Computed values

compound; symmetry; functional; result
K5O2Cl; I4/mcm; r2SCAN meta-GGA; "electron mass (in the ab plane) 0.51 m_e; electron mass (along c) 0.50 m_e"
lorándite TlAsS2; -; r²SCAN+rVV10; "electron mass (at 6° from the normal to the ab plane) 0.28 m_e; electron mass (at 6° from a) 1.3 m_e; electron mass (along b) 2.7 m_e"
VOCl; Pmmn; r²SCAN+U+rVV10; "electron mass (along b) 2.4 m_e; electron mass (along a) 4.7 m_e"
CsFe2AuBr8; C2/m; r²SCAN+U+rVV10; "electron mass (along b) 8.0 m_e; electron mass (at 8° from [10−1]) 16 m_e; electron mass (at 11° from [101]) 22 m_e"
NaCuZrSe2S; Cmcm; r2SCAN meta-GGA; "electron mass (along a) 0.25 m_e; electron mass (along b) 1.9 m_e; electron mass (along c) 3.3 m_e"
YCrF7; P21/c; r²SCAN+U; "electron mass (along a) 13 m_e; electron mass (along b) 28 m_e"
CoPa2SnO8; Cmmm; r²SCAN+U; "electron mass (along c) 5.3 m_e; electron mass (along a) 15 m_e"
Ba5Cr3O13; P21; r²SCAN+U; electron mass (along b) 43 m_e
C16H22N2O4S; P1; r²SCAN+rVV10; "electron mass (at 14° from a) 0.69 m_e; electron mass (at 15° from the normal to the ac plane) 3.1 m_e"
AgIrF6; C2/m; r2SCAN meta-GGA; "electron mass (along b) 4.4 m_e; electron mass (at 22° from the normal to the ab plane) 13 m_e"
BaCo2(AsO4)2; R-3; r²SCAN+U; "electron mass (in the ab plane) 0.40 m_e; electron mass (along c) 0.51 m_e"
RaCa2As2; P-3m1; r²SCAN+rVV10; "electron mass (in the ab plane) 0.53 m_e; electron mass (along c) 0.82 m_e"
CsRhS2; R-3m; r2SCAN meta-GGA; "electron mass (in the ab plane) 0.42 m_e; electron mass (along c) 0.70 m_e"
AcUZrO6; P-31c; r²SCAN+U; "electron mass (in the ab plane) 5.2 m_e; electron mass (along c) 30 m_e"
Tl3Tm3US8; R-3m; r²SCAN+rVV10; electron mass (in the ab plane) 2.5 m_e
CuRhF5; C2/c; r²SCAN+rVV10; electron mass (at 2° from c) 15 m_e
C13H12O2S2; P-1; r²SCAN+rVV10; "electron mass (at 12° from [011]) 4.0 m_e; electron mass (at 13° from [110]) 10 m_e; electron mass (at 13° from [1−11]) 21 m_e"
LaScS3; Pnma; r2SCAN meta-GGA; "electron mass (along a) 1.0 m_e; electron mass (along b) 1.1 m_e; electron mass (along c) 2.0 m_e"
C6H6ClN5; P21; r²SCAN+rVV10; "electron mass (along a) 2.7 m_e; electron mass (along b) 12 m_e"
Sr2GeI6; R-3m; r²SCAN+rVV10; electron mass (in the ab plane) 0.28 m_e
Tl3Hg2Cl7; I4/mmm; r²SCAN+rVV10; "electron mass (in the ab plane) 0.36 m_e; electron mass (along c) 3.9 m_e"
Cs6AuBr2Cl3; C2/m; r²SCAN+rVV10; "electron mass (along b) 0.56 m_e; electron mass (along c) 0.68 m_e; electron mass (normal to the bc plane) 12 m_e"
RaMg2H6; P4/mmm; r2SCAN meta-GGA; "electron mass (in the ab plane) 0.37 m_e; electron mass (along c) 0.50 m_e"
Rb2K3NaF6; C2/m; r2SCAN meta-GGA; "electron mass (normal to the ab plane) 0.52 m_e; electron mass (along a) 0.54 m_e; electron mass (along b) 0.54 m_e"